Computed values

- NiAs-type TiS: DFT (PBE) (remark: doubtful: it includes the strain energy of another functional's geometry) formation energy -1.50 eV per atom; vs experiment: formation enthalpy = -63.4 kcal/mol, or -1.37 eV/atom (298 K)
- beta-PbO (Pbcm), 2D slab, 1 ML: PBE+D3(BJ) formation energy -1.04 eV per atom